First-principles data

Q: What does PBEsol give for PdCu2Li2 [R-3m] (on the lattice of PdCu2Zn2)?
A: The theoretical energy gap is 0.0 eV.

Q: What does HSE06 give for the scandium cobalt ruthenium carbide Sc4CoRu3C8 [I-42m]?
A: The theoretical energy gap is 0.0 eV.

Task: estimate the HSE06 result for the lead hafnium selenide Pb2HfSe4 [I4/mmm].
Answer: theoretical energy gap 0.9 eV

Task: estimate the r2SCAN result for the tantalum tungsten silicide Ta3W2Si3 [Imm2].
Answer: theoretical energy gap 0.0 eV

Q: What does HSE06 give for the cadmium gallium bismuth oxide Cd2GaBiO6 [R3]?
A: The theoretical energy gap is 1.5 eV.

Q: What does WC give for Pb2AlBiO6 [I4/m]?
A: The theoretical energy gap is 0.6 eV.

Q: What does HSE06 give for intermetallic W2Co3PtNi2 [Pmm2] (+1.5% uniaxial strain along [001], other dimensions held)?
A: The theoretical energy gap is 0.0 eV.

Task: estimate the PBEsol result for Pb2SnS2Te [I4/mmm].
Answer: theoretical energy gap 0.0 eV

Task: estimate the HISS result for C13H10N4O5 [C2] (-1.5% biaxial strain in the (010) plane).
Answer: theoretical energy gap 3.3 eV

Task: estimate the HSEsol result for Ag2CoSnS4 [I-4] (+1% biaxial strain in the (001) plane).
Answer: theoretical energy gap 1.8 eV

Q: What does GAM give for intermetallic Cs2AuBi [Cmcm]?
A: The theoretical energy gap is 0.6 eV.

Q: What does MVS give for the lutetium scandium manganese carbide LuScMn4C4 [F222]?
A: The theoretical energy gap is 0.0 eV.